First-principles data

Formula & Symmetry & Case & Functional & Remark & Result \\
\hline
Sc4Se3Si & I4/mmm & (101) face, top layer ScSe, then ScSi & DFT (r2SCAN) & - & vacuum work function 3.17 eV \\
C18H16CdN14O2 & P-1 & (2-10) surface, ending in H over H3N, from the bulk band edges & r2SCAN+rVV10 & - & ionization energy 6.34 eV \\
hafnia & Pca2_1 & Sc-Y pair (Sc_Hf–Y_Hf) & hybrid DFT (HSE06) & the host may rearrange around Sc_Hf–Y_Hf(0) & association energy for Sc_Hf^{0} + Y_Hf^{0} -> (Sc_Hf–Y_Hf)^{0} (energy cost of separating the pair) 0.60 eV \\
Al2O5Sr2 & Ima2 & N at the O position, 8c site at fractional coordinates (0.14, 0.05, 0.49), growth optimized for forming this defect & r2SCAN with HSE06 band edges & - & ΔE_f(q = +1) with the Fermi energy at the VBM 1.10 eV; ΔE_f(q = 0) with the Fermi energy at the VBM 1.91 eV; ΔE_f(q = -1) with the Fermi energy at the VBM 3.88 eV \\
wurtzite AlN & P63mc & Ge on Al's site next to Zn on Al's site & hybrid DFT (HSE06) & - & association energy for p-type limit, E_F = E_v (energy cost of separating the pair) -0.02 eV; association energy for E_F = E_v + E_g/2 (energy cost of separating the pair) 0.60 eV; association energy for n-type limit, E_F = E_c (energy cost of separating the pair) -0.23 eV; association energy for neutral defects (energy cost of separating the pair) 4.94 eV \\
GePd2Y & Pnma & (100) face, top layer Y, then Ge & DFT (r2SCAN) & - & vacuum work function 2.93 eV \\
B-tantala & C2/c & Si at the Ta position & r2SCAN with HSE06 band edges & - & number of unpaired spins in charge state +3 2; number of unpaired spins in charge state -1 0.00 \\
In7AlAs8 & F-43m & Si on Al's site & r2SCAN+rVV10 with HSE06 band edges & - & (+/0) thermodynamic transition level above the valence band edge 0.69 eV; (+/0) thermodynamic transition level below the conduction band edge 0.00 eV \\
ordered Mg0.2Cd0.8Te & R3m & Cd on the Te site, 3a site at (0, 0, 0.75) & r2SCAN+rVV10 with HSE06 band edges & further charges may be stable & ZPL energy for electron capture by the +2 charge state 0.90 eV; structural relaxation energy after a defect of charge +2 captures an electron 0.66 eV; average phonon energy for electron capture in charge state +2 9 meV; lower bound to the Huang-Rhys S factor for electron capture at a centre in charge state +2 72.9; classical activation energy for non-radiative electron capture by a centre of charge +2 0.02 eV \\
Bi3O6Sc & R-3 & Cl at the O position, 18f site at (0.05, 0.2, 0.39), most favorable growth conditions for the defect & r2SCAN with HSE06 band edges & - & defect formation enthalpy with the Fermi energy at midgap 1.69 eV \\
ordered AgTe0.5S1.5 & Cc & Sr at the Ag position, 4a site at (0.0, 0.28, 0.46) & r2SCAN with HSE06 band edges & - & luminescence band width at room temperature for capture of a hole by the defect with charge -1 0.31 eV \\
AgFSrTe & P4/nmm & (101) face, top layer Sr, then AgF, from the bulk band edges & DFT (r2SCAN) & - & ionization energy 3.41 eV \\
Al3Co2Fe & P4/mmm & (100) face, top layer half a plane of Al, then FeCo2 & DFT (r2SCAN) & - & surface energy per unit area 2.88 J/m^2 \\
Sc7Cl12 & R3 & (10-10) surface, ending in Cl over Cl, Cl, Sc (out of ScCl), Cl, Sc, Cl, ScCl and Sc, from the bulk band edges & DFT (r2SCAN) & - & conduction band minimum below the vacuum level 3.71 eV \\
AlPb3Zr5 & P6_3/mcm & (0001) face, top layer Zr (out of Zr2Al), then Zr3Pb3 & DFT (r2SCAN) & - & vacuum work function 3.39 eV \\
Nb4O6Sr & P4/mmm & neutral O-site vacancy, 2h site at (0.5, 0.5, 0.12), O-rich conditions & DFT (r2SCAN) & - & formation energy of the unrelaxed defect 6.36 eV; total moment difference (final − initial) 0.0 Bohr magnetons \\